[DFT-LDA] KYTe2 in P-3m1: computed lowest direct band-gap energy E_dir = 1.677 eV
[MVS] K2Li2ThO4 in C2/m, No. 12, biaxial ε∥ = -1.5%, (001) plane: computed lowest direct band-gap energy E_dir = 4.322 eV
[HISS] Al4N3P in Pm, No. 6, biaxial ε∥ = -1.5%, (001) plane: computed lowest direct band-gap energy E_dir = 2.007 eV, strain-induced change in total energy = 5.791 meV/atom, average in-plane stress (tensile positive) = -5.087 GPa
[DD-r²SCANH] Na3InI2Cl4 in P-1, No. 2, biaxial ε∥ = +2%, (001) plane: computed lowest direct band-gap energy E_dir = 4.712 eV
[HSE] CsSrCO3F in P-6m2, No. 187: computed lowest direct band-gap energy E_dir = 6.065 eV
[HSE] Be2HgZnSe4 in Cm, No. 8, [100]–[010] shear strain: +1.8%: computed lowest direct band-gap energy E_dir = 2.056 eV
[HSE] BaMgSbF in P4/nmm: computed lowest direct band-gap energy E_dir = 1.773 eV
[AM05] Li5H4F in R-3m, No. 166: computed lowest direct band-gap energy E_dir = 3.431 eV
[DSH] LaBrClI in Pm, +3.38% shear strain between [100] and [010]: computed lowest direct band-gap energy E_dir = 4.757 eV
[GGA-PBEsol] Cs2MgH4 in I4/mmm, No. 139, biaxial ε∥ = -2.4%, (100) plane: computed lowest direct band-gap energy E_dir = 3.132 eV
[HSE] Ga2Al3P3As2 in Imm2, No. 44: computed lowest direct band-gap energy E_dir = 2.252 eV
[vdW-DF3-opt2] Al6P2AsSb3 in P3m1, No. 156, +3% (11-20) biaxial strain, out-of-plane dimension fixed (remark: doubtful: the gap is so narrow that the bands may be crossed or inverted): computed lowest direct band-gap energy E_dir = 0.116 eV